Computed values

| compound | symmetry | method | result |
|---|---|---|---|
| PtTe2S6 | C2/m | r²SCAN+rVV10 | electron mass (along b) 0.36 m_e; electron mass (at 3° from the normal to the bc plane) 0.85 m_e; electron mass (at 3° from c) 1.4 m_e |
| Au2Ag3La3 | P-62m | r²SCAN | plasma frequency 3.47 eV; rms Fermi velocity 3.84 ×10⁵ m/s; resistivity times mean free path 17.2 ×10⁻¹⁶ Ω m²; lowest plasma frequency 3.35 eV; highest plasma frequency 3.70 eV; resistivity times mean free path along best axis 14.8 ×10⁻¹⁶ Ω m² |
| ScBiRa2O6 | Fm-3m | HSE | calculated least direct gap 3.15 eV; calculated band gap with spin-orbit coupling 3.19 eV; calculated least direct gap with spin-orbit coupling 3.19 eV |
| Ga2Zn2Mg2La | R-3m | r²SCAN | quadrupole coupling size (Mg) 1.34 MHz; highest NQR line (Mg) 0.401 MHz; field gradient Vzz (Zn) 6.73 ×10²¹ V/m²; field gradient's asymmetry (Zn) 0.00; quadrupole coupling size (Zn) 19.8 MHz; highest NQR line (Zn) 5.95 MHz |